Calculated properties

compound  space group  theory  ΔEf [eV atom⁻¹]
LuTe3  Cmcm  rev-vdW-DF2  -0.82
W2Si3O12  P321  r2SCAN  -2.65
HfReSi  P-62m  r2SCAN  -0.85
TiSeS  P3m1  r2SCAN+rVV10  -1.41